Crystal  Symmetry  Case  Method  Remark  Result  measured
Pd7Te  Fm-3m  neutral Pd_Te, supercell size: 32 atoms  HSE12s  -  density of states within about 0.4 eV of the Fermi energy 1.025 states/eV per atom  -
BaNiPdP4  I-4m2  -  HSE  -  volume per atom 18.5 Å³/atom  -
Ba2PtPdGa6  R-3m  (11-20) surface, 13.1 Å film  MACE-MPA-0 (machine-learned potential)  doubtful: the cells may differ in a second way, such as a distortion that only some of them made, so their differences needn't come from the stated change  specific surface energy 0.61 J/m2  -
RbNaHg2Br6(11-20) slab  R-3  14.2 Å thin film  HSE12s+SOC  doubtful: the cells may differ in a second way, such as a distortion that only some of them made, so their differences needn't come from the stated change  calculated minimum direct band gap 3.618 eV  -
AgAlS2  P3m1  Bi_S (4-fold site), with 5.56% bismuth  r²SCAN  doubtful: the moment doesn't fit the electron count, so bands are partly filled on this k-mesh  net spin magnetization integrated over the cell 0.778 Bohr magnetons; max. atomic spin moment m_s 0.171 Bohr magnetons  -
SnGe2(110) slab  Imma  8.0 Å slab, dangling bonds saturated with H  GGA-PBEsol  -  ionization potential 4.78 eV  -
Ni7GaAs2  I4/mmm  -  SG4  -  density of states within about 0.4 eV of the Fermi energy 0.591 states/eV per atom  -
YFe4As2  P42/mnm  (100) surface, 3.6 Å film  HSE  doubtful  work function 4.28 eV  -
BaPtZn(11-20) slab  P-6m2  17.5 Å thin film  HSE  -  density of states within about 0.2 eV of the Fermi energy 0.309 states/eV per atom  -
CsHg2InSe4  I222  -  GGA-PBEsol  without LO-TO splitting  ω_max(Γ) 240 cm⁻¹  -
CaAu10Cu2  P-1  neutral Va_Au (12-fold site), supercell size: 26 atoms  r2SCAN+D4  -  density of states within about 0.4 eV of the Fermi energy 0.270 states/eV per atom  -
CaPtH4  -  (001)-cut slab, ~10 Å thick, indexed on the ordered crystal's axes, outermost H replaced by Br  TM  -  calculated E_gap 0.00 eV  -
ZnO  I4cm  -  HSE  -  calculated minimum direct band gap 2.637 eV  ZnO (hexagonal, P63mc): band gap = 3.3 eV
TiZn6(0001) slab  R-3m  13.8 Å thin film  BEEF-vdW  -  calculated E_gap 0.00 eV  -
Be12Mo  I4/mmm  neutral Mo_Be (12-fold site), 52-atom cell, Mo-rich growth conditions  r2SCAN+SOC  doubtful: it includes the strain energy of another functional's geometry  ΔE_f 3.57 eV  -
Ba2IrO3(010) slab  Immm  4.0 Å thin film  r²SCAN  -  density of states within about 0.2 eV of the Fermi energy 0.505 states/eV per atom  -